At the HSE06 on r2SCAN geometries level, an In atom (bonded to 5 O; 3.70 Å from the defect) at an O vacancy (charge +2; the missing O was bonded to 3 In; nearest metals In at 1.9 Å, In at 2.0 Å, In at 2.2 Å, In at 3.7 Å and In at 3.9 Å) in amorphous In-Zn oxide (In:Zn = 5:1) (remark: such values missed their lab check, which had only other elements; a learned potential made the glass) shows an indium-115 quadrupolar coupling C_Q of -174 MHz.

According to r2SCAN with a full core hole, an O atom (neighbours In at 2.07 Å (which has 5 O), In at 2.14 Å (5 O), In at 2.16 Å (6 O)) in am-In2O3 (pristine structure from quench run 7, 1 eV line broadening, absolute energy scale set by the measured peak of ZnO) (remark: not checked against measurements; a learned potential made the glass) has an O K-edge absorption cross section at the 1st of 3 peaks of 1.15 Mb, an oxygen K-edge photoabsorption cross section at peak 2 of 3 of 0.76 Mb and an O K-edge XAS peak height (absolute cross section, 3rd of 3 peaks) of 0.46 Mb.